Computed values

r2SCAN meta-GGA run on cubic Os1 Ti2 W1 in #225 finished: density = 12.90 g/cc, formation energy ΔE_cp relative to the most competing phases = 132 meV/atom, E_coh = 6.68 eV atom⁻¹, DOS at the Fermi level = 0.88 per eV per atom
r²SCAN+rVV10 run on rhombohedral Pt1 Te2 in #166 finished: density = 9.16 g/cc, formation energy ΔE_cp relative to the most competing phases = 25 meV/atom, E_coh = 4.07 eV atom⁻¹, DOS at the Fermi level = 0.24 per eV per atom [lab value: Pt1 Te2 (moncheite, P-3m1): density 10.16 g/cm³]
r2SCAN meta-GGA run on orthorhombic Fe3 Hf1 Sb3 Ta2 in #44 finished: density = 11.13 g/cc, formation energy ΔE_cp relative to the most competing phases = 46 meV/atom, E_coh = 5.10 eV atom⁻¹, DOS at the Fermi level = 0.47 per eV per atom
r2SCAN meta-GGA run on monoclinic Bi1 F6 Na1 Rb2 in #14 finished: density = 4.75 g/cc, formation energy ΔE_cp relative to the most competing phases = 11 meV/atom, E_coh = 3.85 eV atom⁻¹
r2SCAN meta-GGA run on Pb5SeS4 in I4/m finished: density = 7.58 g/cc, formation energy ΔE_cp relative to the most competing phases = 5 meV/atom, E_coh = 3.51 eV atom⁻¹
r²SCAN+rVV10 run on LiGaAlSnSb in R3m finished: density = 4.67 g/cc, E_coh = 3.15 eV atom⁻¹
r²SCAN+rVV10 run on rhombohedral Cd1 In4 P4 Se1 in #160 finished: density = 4.94 g/cc, formation energy ΔE_cp relative to the most competing phases = 11 meV/atom, E_coh = 3.30 eV atom⁻¹
r²SCAN+rVV10 run on Cd2Se3S in Cm finished: density = 5.58 g/cc, formation energy ΔE_cp relative to the most competing phases = 106 meV/atom, E_coh = 2.70 eV atom⁻¹